Task: estimate the LAK on r2SCAN geometries result for an In atom (bonded to 5 O; to 6 O without the defect; 2.45 Å from the defect) at an O vacancy holding one H (charge +1; as H on metal; the missing O was bonded to 1 In, 1 Ga and 2 Zn; nearest metals Ga at 1.9 Å, Zn at 2.3 Å, Zn at 2.4 Å, In at 2.5 Å and Zn at 3.2 Å) in amorphous InGaZnO4 (remark: such values missed their lab check, which had only other elements; a learned potential made the glass).
Answer: C_Q(¹¹⁵In) -254 MHz